1. Ga5PdSr2 (Cmcm, No. 63): DFT-r2SCAN formation energy per atom -0.55 eV per atom